According to r²SCAN, an In atom (neighbours O at 2.08, 2.14, 2.15, 2.22, 2.24 and 2.30 Å; nearest metal Zn at 2.92 Å; 4.73 Å from the defect) at an O vacancy (charge +1; the missing O was bonded to 1 Ga and 2 Zn; nearest metals Ga at 1.8 Å, Zn at 2.1 Å, Zn at 2.1 Å, Zn at 3.2 Å and Zn at 3.5 Å) in amorphous InGaZnO4 cooled from the melt at 3 K/ps (remark: a learned potential made the glass; this form is never the stable one in HSE06) has an atomic s spin population ρ_s in the PAW sphere of 0.003 electrons, a l = 1 projected spin population in the atom's PAW augmentation sphere of 0.000 electrons and a d spin density integrated over the atom's PAW sphere of 0.000 electrons.

At the r²SCAN level, an O atom (neighbours Ga at 1.87 Å (which has 3 O), Ga at 1.89 Å (4 O), In at 2.21 Å (5 O); 2.8 Å from the defect) at an O vacancy (charge +1; the missing O was bonded to 3 Ga; nearest metals Ga at 1.7 Å, Ga at 2.1 Å, Ga at 2.4 Å, Ga at 3.4 Å and In at 3.6 Å) in amorphous In-Ga-Zn oxide (In:Ga:Zn = 1:4:1) (remark: a learned potential made the glass; this form is never the stable one in HSE06) shows an atomic s spin population ρ_s in the PAW sphere of 0.005 electrons and a l = 1 projected spin population in the atom's PAW augmentation sphere of 0.032 electrons.

At the HSE06 on r²SCAN geometries level, an O atom (neighbours Ga at 1.81 Å (which has 3 O), Ga at 2.01 Å (5 O), Ga at 2.11 Å (5 O); 3.0 Å from the defect) at an O vacancy holding one H (charge 0; as H on metal; the missing O was bonded to 3 Ga; nearest metals Ga at 1.3 Å, Ga at 1.7 Å, Ga at 2.8 Å, Ga at 3.3 Å and Ga at 3.5 Å) in amorphous GaZnO_x (Ga/Zn = 5/1) (remark: a learned potential made the glass; this form is never the stable one in HSE06) shows an atomic s spin population ρ_s in the PAW sphere of 0.004 electrons and a l = 1 projected spin population in the atom's PAW augmentation sphere of 0.047 electrons.

At the HSE06 on r²SCAN geometries level, a Ga atom (neighbours O at 1.91, 1.92 and 1.93 Å; H at 1.73 Å; nearest metal Zn at 2.61 Å; 1.73 Å from the defect) with the most spin in its sphere at an O vacancy holding one H (charge 0; as H on metal; the missing O was bonded to 2 Ga and 1 Zn; nearest metals Ga at 1.8 Å, Zn at 2.0 Å, Ga at 2.4 Å, Zn at 2.5 Å and Zn at 3.1 Å) in amorphous In-Ga-Zn oxide (In:Ga:Zn = 1:3:6) (remark: a learned potential made the glass; it may ionize in a larger cell; this form is never the stable one in HSE06) shows an atomic s spin population ρ_s in the PAW sphere of 0.060 electrons, a l = 1 projected spin population in the atom's PAW augmentation sphere of 0.084 electrons and a d spin density integrated over the atom's PAW sphere of 0.018 electrons.

According to HSE06 on r²SCAN geometries, a Ga atom (neighbours O at 1.82, 1.82 and 1.83 Å; nearest metal Zn at 2.84 Å; 1.92 Å from the defect) with the most spin in its sphere at an O vacancy (charge +1; the missing O was bonded to 2 Ga and 1 Zn; nearest metals Ga at 1.8 Å, Ga at 1.9 Å, Zn at 2.7 Å, Ga at 3.5 Å and Zn at 3.6 Å) in amorphous phase of In-Ga-Zn-O with 1:3:2 cation stoichiometry (remark: a learned potential made the glass; this form is never the stable one in HSE06) has an atomic s spin population ρ_s in the PAW sphere of 0.052 electrons, a l = 1 projected spin population in the atom's PAW augmentation sphere of 0.080 electrons and a d spin density integrated over the atom's PAW sphere of 0.012 electrons.

At the LAK on r²SCAN geometries level, an In atom (neighbours O at 2.04, 2.07, 2.08 and 2.10 Å; nearest metal Zn at 3.10 Å; 2.45 Å from the defect) at an O vacancy (charge +1; the missing O was bonded to 2 In and 2 Zn; nearest metals Zn at 1.8 Å, Zn at 2.3 Å, In at 2.4 Å, In at 2.6 Å and Zn at 2.8 Å) in amorphous InZnO_x (In/Zn = 1/3) (remark: a learned potential made the glass; it may ionize in a larger cell; this form is never the stable one in HSE06) shows an atomic s spin population ρ_s in the PAW sphere of 0.004 electrons, a l = 1 projected spin population in the atom's PAW augmentation sphere of -0.001 electrons and a d spin density integrated over the atom's PAW sphere of 0.002 electrons.

According to r²SCAN, an O atom (neighbours Zn at 1.84 Å (which has 3 O), Zn at 1.94 Å (4 O), Zn at 1.95 Å (4 O); 2.95 Å from the defect) at an O vacancy (charge +1; the missing O was bonded to 1 Ga and 3 Zn; nearest metals Ga at 1.7 Å, Zn at 1.7 Å, Zn at 2.2 Å, Zn at 2.6 Å and Zn at 2.9 Å) in amorphous phase of In-Ga-Zn-O with 1:1:4 cation stoichiometry (remark: a learned potential made the glass; this form is never the stable one in HSE06) has an atomic s spin population ρ_s in the PAW sphere of 0.003 electrons and a l = 1 projected spin population in the atom's PAW augmentation sphere of 0.075 electrons.

At the r²SCAN level, an O atom (neighbours Ga at 1.81 Å (which has 4 O), Ga at 1.87 Å (5 O), Ga at 2.01 Å (5 O); 2.74 Å from the defect) at an O vacancy holding one H (charge 0; as H on metal; the missing O was bonded to 2 Ga; nearest metals Ga at 1.2 Å, Ga at 2.2 Å, Ga at 3.2 Å, Ga at 3.5 Å and Ga at 3.5 Å) in amorphous Ga2O3 (remark: a learned potential made the glass; this form is never the stable one in HSE06) shows an atomic s spin population ρ_s in the PAW sphere of 0.004 electrons and a l = 1 projected spin population in the atom's PAW augmentation sphere of 0.028 electrons.

According to LAK on r²SCAN geometries, an In atom (neighbours O at 2.07, 2.11, 2.16, 2.20 and 2.46 Å; nearest metal In at 3.05 Å; 2.33 Å from the defect) at an O vacancy (charge +1; the missing O was bonded to 4 In; nearest metals In at 2.2 Å, In at 2.3 Å, In at 2.5 Å, In at 2.7 Å and Ga at 3.3 Å) in amorphous phase of In-Ga-Zn-O with 4:1:1 cation stoichiometry (remark: a learned potential made the glass; it may ionize in a larger cell; this form is never the stable one in HSE06) has an atomic s spin population ρ_s in the PAW sphere of 0.045 electrons, a l = 1 projected spin population in the atom's PAW augmentation sphere of 0.032 electrons and a d spin density integrated over the atom's PAW sphere of 0.007 electrons.

According to LAK on r²SCAN geometries, an O atom (neighbours Ga at 1.87 Å (which has 4 O), Zn at 1.97 Å (2 O), Zn at 1.99 Å (4 O), Zn at 2.17 Å (4 O); 2.87 Å from the defect) at an O vacancy (charge +1; the missing O was bonded to 1 Ga and 2 Zn; nearest metals Zn at 1.5 Å, Ga at 2.0 Å, Zn at 2.8 Å, Ga at 3.0 Å and Zn at 3.1 Å) in amorphous GaZnO_x (Ga/Zn = 2/1) (remark: a learned potential made the glass; this form is never the stable one in HSE06) has an atomic s spin population ρ_s in the PAW sphere of 0.007 electrons and a l = 1 projected spin population in the atom's PAW augmentation sphere of 0.057 electrons.

At the LAK on r²SCAN geometries level, an O atom (neighbours Ga at 1.84 Å (which has 4 O), Ga at 1.88 Å (4 O), Zn at 2.02 Å (5 O); H at 2.22 Å; 2.22 Å from the defect) at interstitial H (charge 0; as H on metal; nearest metals Zn at 1.7 Å, Zn at 2.3 Å, Ga at 2.9 Å, Ga at 3.2 Å and Ga at 3.3 Å) in amorphous phase of In-Ga-Zn-O with 3:2:1 cation stoichiometry (remark: a learned potential made the glass; the structure isn't a minimum in HSE06; this form is never the stable one in HSE06) shows an atomic s spin population ρ_s in the PAW sphere of 0.006 electrons and a l = 1 projected spin population in the atom's PAW augmentation sphere of 0.097 electrons.

According to HSE06 on r²SCAN geometries, an In atom (neighbours O at 2.08, 2.13, 2.18, 2.28, 2.29 and 2.30 Å; nearest metal In at 3.26 Å; 4.43 Å from the defect) at an O vacancy (charge +1; the missing O was bonded to 2 In and 2 Ga; nearest metals Ga at 1.8 Å, Ga at 2.2 Å, In at 2.5 Å, In at 2.6 Å and In at 3.6 Å) in amorphous InGaO_x (In/Ga = 3/1) (remark: a learned potential made the glass; it may ionize in a larger cell; this form is never the stable one in HSE06) has an atomic s spin population ρ_s in the PAW sphere of 0.003 electrons, a l = 1 projected spin population in the atom's PAW augmentation sphere of 0.001 electrons and a d spin density integrated over the atom's PAW sphere of 0.000 electrons.

According to LAK on r²SCAN geometries, a Ga atom (neighbours O at 1.81, 1.84, 1.90 and 1.95 Å; nearest metal Zn at 2.79 Å; 4.5 Å from the defect) at an O vacancy holding one H (charge 0; as H on metal; the missing O was bonded to 1 Ga and 3 Zn; nearest metals Ga at 1.8 Å, Zn at 2.1 Å, Zn at 2.2 Å, Zn at 3.0 Å and Ga at 3.3 Å) in amorphous GaZnO_x (Ga/Zn = 1/2) (remark: a learned potential made the glass; this form is never the stable one in HSE06) has an atomic s spin population ρ_s in the PAW sphere of 0.002 electrons, a l = 1 projected spin population in the atom's PAW augmentation sphere of 0.002 electrons and a d spin density integrated over the atom's PAW sphere of 0.001 electrons.